First-principles data

Cd2LaZn3 [P6/mmm] was studied in PBEsol, where its density of states within about 0.2 eV of the Fermi level equals 0.414 states/eV per atom, its shear modulus (Hill average) equals 36.73 GPa, its Young's modulus (Hill average) equals 94.53 GPa, its elastic constant C11 equals 111.9 GPa, its elastic constant C12 equals 57.37 GPa and its elastic constant C13 equals 47.20 GPa.
Within HSE06, PbGe3Si [Imm2] is found to have a density of states within about 0.2 eV of the Fermi level of 0.022 states/eV per atom.
Within LDA, tetragonal ordered Zr0.25Hf0.75N [#139] (lattice parameters set to ZrTi3N4 values) is found to have a density of states within about 0.2 eV of the Fermi level of 0.260 states/eV per atom.
orthorhombic AgCuAl2 [#25] was studied in r2SCAN, where its density of states within about 0.2 eV of the Fermi level equals 0.185 states/eV per atom, its mean Fermi velocity equals 8.332 10⁵ m/s, its Drude plasma energy (mean over directions) equals 5.754 eV and its resistivity times mean free path, ρλ (mean over directions) equals 17.00 10⁻¹⁶ Ω m².
L12 TiPd3 (+2% biaxial strain in (001), no Poisson relaxation) was studied in r²SCAN-L, where its density of states within about 0.2 eV of the Fermi level equals 0.707 states/eV per atom, its mean Fermi velocity equals 1.900 10⁵ m/s, its energy relative to the unstrained cell equals 14.05 meV/atom and its mean in-plane stress, positive in tension equals 7.204 GPa.
tetragonal LaIr2Ga2 [#139] was studied in vdW-DF3-opt2, where its density of states within about 0.2 eV of the Fermi level equals 0.462 states/eV per atom.
hexagonal BaRh2Ga3 [#191] was studied in PBEsol, where its density of states within about 0.2 eV of the Fermi level equals 0.719 states/eV per atom.
cubic LiNbCu4 [#216] was studied in WC, where its density of states within about 0.2 eV of the Fermi level equals 0.688 states/eV per atom.